DFT results

[r2SCAN meta-GGA] Ba2MgSn2 in C2/m: cell volume per atom = 35.4 Å³ per atom